DFT results

Hf2Zr2RuRh3 (Pm, monoclinic), Amm2 ordering, 20% unlike pairs / AM05 (remark: doubtful: it includes the strain energy of another functional's geometry) / energy relative to the Amm2 ordering with 40% unlike pairs: 26.17 meV/atom